Computed values

The neutral boron interstitial in orthorhombic Fe2Pt3Ni3 (Pmmm) (32-atom cell) was studied in r2SCAN, where its greatest distance moved by any host atom equals 0.179 Å.
A neutral As interstitial in Ta3MoAsP3 (Amm2) (24-atom cell) was studied in r2SCAN, where its greatest distance moved by any host atom equals 0.338 Å.
A neutral vacant platinum site (13-fold site) in monoclinic Ba3Pt7B2 (C2/m) (36-atom cell) was studied in r2SCAN, where its greatest distance moved by any host atom equals 0.141 Å.
A neutral vacant oxygen site in rhombohedral NaBa3SbO6 (R-3c) (44-atom cell) was studied in r2SCAN, where its greatest distance moved by any host atom equals 0.168 Å.
The neutral lanthanum self-interstitial in monoclinic Na2LaYSe4 (P2/m) (32-atom cell) was studied in r2SCAN, where its greatest distance moved by any host atom equals 3.785 Å.
A neutral H interstitial in Cs2SiH6 (Fm-3m) (36-atom cell) was studied in r2SCAN, where its greatest distance moved by any host atom equals 1.245 Å.
A neutral vacant iridium site in tetragonal ZrTiIr2Co2Zn2 (P-4m2) (32-atom cell) was studied in r2SCAN, where its greatest distance moved by any host atom equals 0.160 Å.
The neutral lanthanum self-interstitial in orthorhombic La2OS2 (Ibam) (30-atom cell) was studied in r2SCAN, where its greatest distance moved by any host atom equals 0.786 Å.
A neutral H interstitial in In5AlAs3Sb3 (Pm) (24-atom cell) was studied in r2SCAN, where its greatest distance moved by any host atom equals 0.626 Å.
Within r2SCAN, a neutral H interstitial in BiRu3O6 (R3) (30-atom cell) is found to have a greatest distance moved by any host atom of 0.385 Å.
Within r²SCAN+D3(BJ), the neutral rubidium self-interstitial in tetragonal RbO8 (P4/mmm) (36-atom cell) is found to have a greatest distance moved by any host atom of 0.141 Å.
A neutral vacant silver site (next to 2 S) in orthorhombic Ag2TeS (Cmc2_1) (32-atom cell) was studied in r2SCAN, where its greatest distance moved by any host atom equals 0.111 Å.
Within r2SCAN, the neutral ruthenium self-interstitial in rhombohedral Nb2Ru3Sn2 (R3m) (28-atom cell) is found to have a greatest distance moved by any host atom of 0.144 Å.
Within r2SCAN, a neutral B interstitial in Sr3Ta2O7 (I4/mmm) (24-atom cell) is found to have a greatest distance moved by any host atom of 1.736 Å.
Within r²SCAN+D3(BJ), the neutral antimony self-interstitial in trigonal YSb4Te7 (P-3m1) (36-atom cell) is found to have a greatest distance moved by any host atom of 1.680 Å.
Within PBEsol, the neutral hydrogen interstitial in tetragonal LuCr4Al8 (I4/mmm) (26-atom cell) is found to have a greatest distance moved by any host atom of 0.075 Å.